Calculated properties

| formula | case | functional | d(W–Br) of the breaking bond [angstrom] | Mayer bond order of the breaking W–Br bond | d(Si–Cl) of the breaking bond [angstrom] | Mayer bond order of the breaking Si–Cl bond | interatomic distance R(W-Cl) of the incipient bond [angstrom] | Mayer bond order of the forming W-Cl bond |
|---|---|---|---|---|---|---|---|---|
| transition state for the gas-phase ligand-exchange reaction WBr₅ + SiH₂Cl₂ → WBr₄Cl + SiH₂BrCl | doublet reaction channel | ωB97X-D3(BJ) | 2.59 | 0.64 | 2.31 | 0.69 | 2.50 | 0.56 |